Calculated properties

1. substrate-free ZrO₂ film 7 cation layers thick, cut parallel to the (011) plane of the non-polar Pbcn crystal, indexed on a 5.0 × 5.6 × 5.2 Å cell, bare: r2SCAN+rVV10 (remark: the same calculation in HSE06 missed its lab check; the Pbcn crystal isn't quite a minimum; it may have no barrier to the lower form; only metastable; the k-mesh can miss a band edge) bulk-referenced ionization potential (average of the two surfaces) 6.45 eV
2. transition state in the aqueous cleavage of the Si-F bond of Si(SiH3)3-F (a cluster model of silicon after a halogen's etch) by acid hydrolysis with H3O⁺, 2 further explicit waters, etchant at 1 mol/L, direct path with no adduct; at this point: Si-O forms, Si-F breaks and H transfer: ωB97M-V/SMD//B3LYP-D4 Si-F WBO (bond to leaving group) 0.21, charge of the central Si in Knizia's intrinsic atomic orbital scheme 0.42 e, intrinsic atomic orbital (IAO) charge of the departing fluorine -0.57 e, Si-O WBO (bond being formed) 0.44
3. a shorted capacitor of monoclinic (P21/c) HfO2 (001) between RuAl(110) electrodes, 8 cation planes thick, clamped to the polar phase's lattice, twofold axis a along the polar phase's long axis, CsCl-type RuAl strained to fit the film, abrupt single-domain model: TASK on r2SCAN+rVV10 geometries (remark: the same calculation in HSE06 missed its lab check) (φn,top + φn,bottom)/2 1.98 eV, hole barrier height averaged over both interfaces 3.50 eV
4. aminated monoclinic HfO2(001), with 3.8 bridging NH2 and 3.8 bridging OH per nm², after adding 3.8 HF per nm², one impact of a neutral 50 eV Ar atom, incident along the normal, on a line that passes 0.12 Å from F 0.3 Å above the top and 1.94 Å from Hf 0.8 Å below the top, slab at 0 K: r2SCAN molecular dynamics (remark: not checked against measurements; one trajectory, not a mean) number of the slab's original bonds that stay broken between surviving atoms after relaxing 3, newly formed bond count in the slab among the atoms that remain, after relaxation 4
5. decomposition of CoCl₂* to CoCl* + Cl* over Al/Co-terminated CoAl(110) in the presence of preadsorbed atomic hydrogen (6.6 atoms/nm²), 0.91 nm² cell: r2SCAN+rVV10//rev-vdW-DF2 (remark: the same calculation in rev-vdW-DF2 missed its lab check on clean surfaces' barriers; the energy of spin polarization is rev-vdW-DF2's; the saddle is mainly another motion than the bond's breaking; the slab's lower magnetic state isn't used; may be off by tenths of an eV, from the treatment of spin; the top lies below the separated reactants or products) activation energy from the adsorbed reactant -0.05 eV, reverse activation barrier from the separately adsorbed products 0.57 eV
6. cubic Zn₄SeS₃ [P4̄3m], tin-for-zinc substitution (SnZn), an ordered alloy: DD-RSH-CAM (remark: a charge may not be stable) zero-phonon line for hole capture in charge state +1 1.93 eV, relaxation energy for hole capture in charge state +1 0.78 eV, average vibrational quantum for hole capture by a center of charge +1 32 meV, lower-bound Huang-Rhys factor for capture of a hole by the defect with charge +1 24.3, classical activation barrier to radiationless hole capture at a centre of charge +1 0.42 eV, emission maximum assuming radiative hole capture by a center of charge +1 1.14 eV
7. Li-doped CdTe (F-43m, 4.5×10²⁰ cm⁻³, 3.12% of Cd sites substituted), periodic array of neutral dopants, at the undoped r2SCAN+rVV10 lattice, no spin-orbit coupling: HSE06 on r2SCAN geometries (remark: this method missed its lab check) energy upshift ΔE of the fundamental absorption edge 0.308 eV, hole conductivity effective mass 0.606 m_0, plasma energy Ep without background dielectric screening 1.01 eV
8. β-Si₃N₄(101̄0) termination carrying 4.5 NH₂ + 4.5 NH per nm², O atom (bonded to N and Si of the surface) of adsorbed atomic O, coverage 0.76 per nm²: r2SCAN ΔSCF on r2SCAN+rVV10 geometries (remark: not checked against measurements; at best metastable, as a reacted form is lower; a bond of the surface opens; less sure, as electrons probably drifted into a level that the hole pulls down) ΔEB(O 1s) relative to O bound to 2 H in H₂O(g) -3.47 eV, final-state effect on the O 1s core-electron binding energy shift from O bonded to 2 H in gaseous H₂O -3.64 eV
9. zinc-blende SiGe [F4̄3m], platinum-for-silicon substitution (PtSi), an ordered alloy, charge +1, spin 1/2, about C3v symmetry, nucleus: Ge with 3 Si at 2.39 to 2.42 Å and 1 Pt at 2.43 Å, 2.43 Å from the atom with the most spin, mean of 3 alike: DD-PBE0 on HSE06 geometries (remark: sensitive to the k-mesh) Voronoi spin population of the atom 0.038 electrons
10. Zn-doped AlP (F-43m, 7.6×10²⁰ cm⁻³, 3.12% of Al sites substituted), periodic array of neutral dopants, at the undoped r2SCAN lattice, no spin-orbit coupling: TASK on r2SCAN geometries (remark: not checked against measurements) free-hole-to-acceptor ratio p/NA 1
11. amorphous Ga-Zn mixed oxide with a molar Ga-to-Zn ratio of 5:1, Zn atom (neighbours O at 1.89, 1.92, 1.98 and 2.01 Å; nearest metal Ga at 2.86 Å), defect-free, quenched sample 5: LAK ΔSCF on r2SCAN geometries (remark: not checked against measurements; a learned potential made the glass) Zn 2p core-level shift (CLS) from the mean Zn binding energy in the pristine film -0.02 eV
12. bond scission in Ta(CH₃)(NH₂)Cl₂* to give Ta(CH₃)Cl₂* and NH₂* on the N-terminated ε-TaN(101̄1) slab: harmonic transition-state theory on r2SCAN+rVV10//rev-vdW-DF2 (remark: the same calculation in rev-vdW-DF2 missed its lab check on barriers) log10 of the forward rate coefficient in s⁻¹ at 200 °C 5.0, log10 of the forward rate coefficient in s⁻¹ at 300 °C 6.6, log10 of the forward rate coefficient in s⁻¹ at 400 °C 7.7, lg(k_rev/s⁻¹) at 300 °C, site-normalised, unit coverages 0.7
13. indium-doped ZrO₂ in the polar Pca2_1 phase, In on 6.25% of cation sites with compensating V_O on 1.56% of O sites, (001) film at +2% biaxial strain, one quasi-random Zr30In2O63 cell, uniform polarization reversal with oxygen crossing the cation planes, through Pbcm: r2SCAN+rVV10 transition-state volume per cation 34.02 Å3, computed band gap (at the transition state) 3.53 eV
14. otherwise clean (110) surface of GaAs subjected to +1.5% strain in the surface plane, reaction H* + H* → H2(g) (recombinative desorption) at two bonded surface atoms (Ga-H and As-H), 1.39 nm² cell: r2SCAN+rVV10 d(H–H) at the TS (bond formed) 1.15 Å, R(Ga-H) in the transition-state geometry, bond broken 1.67 Å, R(As-H) in the transition-state geometry, bond broken 1.82 Å, lower bound on ν_imag at the transition state 1089 cm⁻¹
15. chd adsorbed on Ru(0001) precovered with 2.5 acac per nm², 1.59 nm² cell, acac: acetylacetonate, chd: 1,3-cyclohexadiene: RPBE//rev-vdW-DF2 (remark: the same calculation in rev-vdW-DF2 missed its lab check on clean surfaces) adsorption energy, with more negative values meaning stronger binding 0.65 eV
16. uncovered (110) face of molybdenum, band of the C-O stretch of O bonded to C and two Mo (the lower in wavenumber of 2 such; one mode per cell) at the reacting site after the step W(CO)6 → W(CO)5* + CO*, 1.1 nm² cell: DFT-PBEsol (remark: the product may have lower forms) average length of the stretching bonds 1.358 Å
17. amorphous mixed oxide of indium, gallium and zinc in the atomic proportions 3:1:2, O atom (neighbours Zn at 1.86 Å (which has 4 O), Zn at 1.95 Å (4 O), Zn at 1.99 Å (4 O), In at 2.45 Å (4 O); 3.61 Å from the defect) at an O vacancy with one H 2.1 Å away (charge -1; as H on metal; the missing O was bonded to 3 In; the metals nearest to the vacant site are In at 1.8 Å, In at 2.1 Å, In at 2.5 Å, In at 3.7 Å and In at 3.7 Å): HSE06 on r2SCAN geometries (remark: such values missed their lab check; a learned potential made the glass; the structure isn't a minimum in HSE06; it may ionize in a larger cell; metals trap two of the electrons, and in HSE06 such forms are almost never as stable as charge +1) C_Q(¹⁷O) 1.86 MHz, quadrupole asymmetry parameter η 0.59
18. silicon, indium–tellurium complex (InSi–TeSi), net spin 0 μB at charge +1 and 1 μB at charge 0: DD-r2SCAN (remark: depends on the cell's size) ε(+/0) − Ev 1.01 eV, Ec − ε(+/0) 0.14 eV
19. InF₃(011̄2) slab, reaction In(tfac)* + F* + Htfac(g) → In(tfac)2* + HF(g) (tfac = trifluoroacetylacetonate) at a top In atom (originally bonded to 6 F), 1.17 nm² cell: ωB97M-V//r2SCAN+rVV10 (remark: not checked against measurements; a state may be metastable) ligand-uptake reaction energy 0.04 eV
20. bixbyite indium(III) oxide, zinc–hydrogen complex (Zn(In)–Hᵢ), on the In site with 6 O neighbours at a mean 2.19 Å, net spin 1 μB at charge +1 and 0 μB at charge 0, in a metastable form at charge +1: DFT-HSE06 (remark: such barriers missed their lab check, and real ones can be far lower) classical electron-capture energy barrier from the crossing of the configuration-coordinate curves, initial charge +1 0.95 eV
21. tetragonal titanium aluminide [P4/mmm], L10 structure, in shear on (110) along [1-10], other stresses relaxed: RPBE (remark: not checked against measurements) γ_eng at τ_peak 22.1 %
22. cyclo[C(CHC)CH(O)CHCHCH]* + O* → cyclo[C(CHC)CH(O)CHCCH]* + OH* on Rh(100): harmonic transition-state theory on r2SCAN+rVV10//rev-vdW-DF2 (remark: the same calculation in rev-vdW-DF2 missed its lab check on barriers) log10 of the forward reaction rate per site in s⁻¹ at unit coverages and 200 °C -2.0, log10 of the forward reaction rate per site in s⁻¹ at unit coverages and 300 °C 0.6, log10 of the forward reaction rate per site in s⁻¹ at unit coverages and 400 °C 2.4, lg(k_rev/s⁻¹) at 300 °C, site-normalised, unit coverages 4.7
23. hexagonal titanium [P6₃/mmc], (0 1 1̄ 11) surface plane, unreconstructed, vicinal to (0001): DFT-PBEsol (remark: not checked against measurements) WF 4.15 eV
24. CH₃NCH(ads) → CH₂NCH(ads) + H(ads) on Al/Cu-terminated η2-CuAl(001) in the b < c < a axis setting: harmonic transition-state theory on rev-vdW-DF2 (remark: this method missed its lab check on barriers; the barrier may be too low, as DFT didn't follow the whole path) log10 of the forward rate coefficient in s⁻¹ at 200 °C 1.9, log10 of the forward rate coefficient in s⁻¹ at 300 °C 3.7, log10 of the forward rate coefficient in s⁻¹ at 400 °C 5.0, lg(k_rev/s⁻¹) at 300 °C, site-normalised, unit coverages 6.8
25. hexagonal palladium silicide [P6̄2m], niobium diffusing by the vacancy mechanism, on Pd's site, paired with a vacancy of Pd: DFT-r2SCAN (remark: not checked against measurements) solute–vacancy binding energy (positive = attractive) 0.12 eV
26. gas-phase dissociative ionization e⁻ + YCl3(NMe3) → YCl2(NMe3) + Cl⁺ + 2 e⁻: B2GP-PLYP-D3(BJ)//ωB97X-D3(BJ) (remark: not checked against measurements) thermochemical onset at 0 K 18.68 eV
27. Mg and Hf co-doped wurtzite AlN (8.33% and 8.33% of cation sites, respectively), (0001) film at +2% biaxial strain, one quasi-random Al40Mg4Hf4N48 cell: r2SCAN+rVV10 mean net Bader charge of Al 2.50 e
28. the gas-phase protolysis Nb(N(CH3)2)5 + HCl → Nb(N(CH3)2)4Cl + HN(CH3)2: ωB97M-V//ωB97X-D3(BJ) (remark: this method missed its lab check on transition metals' reaction enthalpies) H(products) − H(reactants) at 298 K -98.3 kJ/mol, molar Gibbs energy change on reaction at 100 °C and a pressure of 1 bar -122.0 kJ/mol, molar Gibbs energy change on reaction at 200 °C and a pressure of 1 bar -127.2 kJ/mol, molar Gibbs energy change on reaction at 300 °C and a pressure of 1 bar -132.1 kJ/mol, molar Gibbs energy change on reaction at 400 °C and a pressure of 1 bar -136.7 kJ/mol
29. dissociation of adsorbed Si₂H₆ into adsorbed SiH₃SiH₂ and H on CO-precovered Ni/Si-terminated NiSi(111) (8.6 CO/nm²), 1.16 nm² cell: RPBE//rev-vdW-DF2 (remark: the surface itself rearranges; the layer rearranges into a higher form than its reference, and a lower one may exist; the reactant is unbound in this method, so this means little) activation energy from the adsorbed reactant 1.54 eV
30. reaction Pt(CH3)3(Cp)* → Pt(CH3)2(Cp)* + CH3* on Si-terminated PtSi(011) (axes b < a < c) precovered with 15.8 Si per nm², 1.58 nm² cell: optB88-vdW//rev-vdW-DF2 (remark: the same calculation in rev-vdW-DF2 missed its lab check on clean surfaces' barriers; the surface itself rearranges; the search may have missed a lower arrangement of the layer) activation energy from the adsorbed reactant 0.86 eV, TS energy vs. gas-phase reactant 0.08 eV
31. YAG (Y3Al5O12) [Ia-3d], interstitial Pd, with the pure elements as reservoirs: r2SCAN with HSE06 band edges (remark: a lower state may be missing; not checked against measurements) energy of defect formation with the Fermi level at the gap centre 6.05 eV, ground-state defect charge for EF − EV = Eg/2 1 e
32. SiO₂ (amorphous, low density), reaction Si-O + NH3 → Si-NH2 + H-O of one molecule with one Si-O bond, at one 1.63 Å bond picked for a low transition state, with the attacked Si bonded to 4 O, and the leaving O to 2 Si at an angle of 125° to the bond: r2SCAN on r2SCAN+rVV10 geometries (remark: barely checked against measurements; the glass is a bond-switching model; probably about 0.2 eV too low, to judge by coupled cluster on molecules) ETS (vs. free gas + empty glass) 0.83 eV, activation energy Ea from the lowest-energy pre-reaction state at the bond 1.48 eV